Calculated properties

Compound; Space group; System; Method; Substitutional energy [eV]
InAl3C3; P-6m2; As_{C} defect (4-fold site), sublattice concentration 1/12; PET-OMAD-S (machine-learned potential); -1.26